Simulation summary

RPBE-D3//r2SCAN+rVV10 run on XeF2 on an a-Al2O3 surface with an OH density of 7.2 nm⁻², non-dissociative adsorption, θ = 0.90 nm⁻² (remark: not checked against measurements; one small patch, and a learned potential made the glass; the surface is metastable, as it has a lower form; at best metastable, as a reacted form is lower in r2SCAN+rVV10) finished: adsorption energy (negative if bound) = -0.68 eV
r2SCAN+rVV10//rev-vdW-DF2 run on Si3H8 adsorbed on Si-terminated CoSi2(111) (remark: the same calculation in rev-vdW-DF2 missed its lab check; an adsorbed state has a lower form, perhaps behind a barrier) finished: adsorption energy (negative if bound) = -0.50 eV, formation energy (against SiH4(g) and H2(g)) = -0.31 eV
RPBE//rev-vdW-DF2 run on MoH2Cp2 adsorbed on Mo(110) precovered with 4.6 NH per nm², surface cell area 1.75 nm² (remark: the same calculation in rev-vdW-DF2 missed its lab check on clean surfaces) finished: adsorption energy (negative if bound) = -1.54 eV
ωB97M-V//r2SCAN+rVV10 run on adsorbed BCl3 on a bare monoclinic ZrO2 (-111) surface, non-dissociative adsorption, θ = 0.75 nm⁻² (remark: not checked against measurements) finished: adsorption energy (negative if bound) = -3.01 eV
r2SCAN+rVV10 run on MeOH adsorbed on Ru(0001), with a full layer of H in fcc hollows, non-dissociative adsorption, θ = 0.99 nm⁻² (remark: not checked against measurements) finished: adsorption energy (negative if bound) = -0.31 eV
r2SCAN+rVV10 run on Ru(EtCp)2 adsorbed on amorphous Si2N2O with 1.7 NH2, 3.4 OH and 3.4 NH per nm², non-dissociative adsorption, θ = 0.85 nm⁻² (remark: not checked against measurements; one small patch, and a learned potential made the glass; the surface is metastable, as it has a lower form) finished: adsorption energy (negative if bound) = -0.90 eV
RPBE-D3//r2SCAN+rVV10 run on BF3 at the β-Si3N4(0001) surface with F and NH densities of 6.0 and 6.0 per nm², non-dissociative adsorption, θ = 0.67 nm⁻² (remark: not checked against measurements) finished: adsorption energy (negative if bound) = -0.22 eV
rev-vdW-DF2 run on Hdmap adsorbed on Si-terminated NiSi2(111), Hdmap: 1-dimethylamino-2-propanol (remark: this method missed its lab check) finished: adsorption energy (negative if bound) = -1.06 eV, formation energy (against CH4(g), H2O(g), NH3(g) and H2(g)) = 3.45 eV
rev-vdW-DF2//r2SCAN+rVV10 run on EtSH adsorbed on dried amorphous SiO2, with strained, exposed Si and 1.4 free OH per nm², non-dissociative adsorption, θ = 0.69 nm⁻² (remark: the same calculation in r2SCAN+rVV10 missed its lab check; one small patch, and a learned potential made the glass; the surface is metastable, as it has a lower form; at best metastable, as a reacted form is lower in r2SCAN+rVV10) finished: adsorption energy (negative if bound) = -0.95 eV
rev-vdW-DF2 run on atomic F adsorbed on Si-terminated Mo5Si3(110) (remark: this method missed its lab check) finished: adsorption energy (negative if bound) = -5.05 eV, formation energy (against HF(g) and H2(g)) = -1.15 eV
r2SCAN+rVV10 run on HF adsorbed on clean Si(100)-(2×2), primitive cell, buckled dimers, non-dissociative adsorption, θ = 0.85 nm⁻² (remark: this method missed its lab check; at best metastable, as a reacted form is lower in r2SCAN+rVV10) finished: adsorption energy (negative if bound) = -0.35 eV
RPA@PBEsol//r2SCAN+rVV10 run on AlMe3 adsorbed on fluorinated bixbyite In2O3(111), with 3.4 bridging F per nm², non-dissociative adsorption, θ = 0.56 nm⁻² (remark: not checked against measurements; counts from the monomer, though the vapour can be largely dimers; at best metastable, as a reacted form is lower in r2SCAN+rVV10) finished: adsorption energy (negative if bound) = -1.69 eV